Computed values

At the optB88-vdW//rev-vdW-DF2 level, BBB adsorbed on the Ru(10-15) surface (remark: the same calculation in rev-vdW-DF2 missed its lab check) shows a formation energy ΔEf with respect to gaseous BH3 and H2 of -4.39 eV. According to HSE, the O-site F dopant in low-density a-InGaZnO4 (5.24 g/cc) (at an O site originally bonded to Ga at 1.82 Å, Ga at 1.89 Å, Zn at 2.03 Å, Fermi level at the conduction band minimum, against ½F2 and ½O2) (remark: a learned potential made the glass; not checked against measurements; one site in one model; includes a lasting rearrangement of the glass) has an E^f (q = -1) of 0.28 eV. According to rev-vdW-DF2, atomic Rh adsorbed on Rh(211) precovered with 7.5 O per nm² (1.07 nm² cell) (remark: this method missed its lab check on clean surfaces) has an E_f vs. bulk Rh of 0.62 eV and a ΔΔE_ads vs. clean surface (positive = weaker binding) of 0.21 eV. At the rev-vdW-DF2 level, NH2NH adsorbed on the Mo(110) surface precovered with 10.7 × 10^14 F atoms/cm² (1.12 nm² cell) (remark: this method missed its lab check on clean surfaces; the layer has a lower arrangement that the search missed) shows a formation energy ΔEf with respect to gaseous NH3 and H2 of -0.37 eV and a ΔΔE_ads vs. clean surface (positive = weaker binding) of 0.02 eV.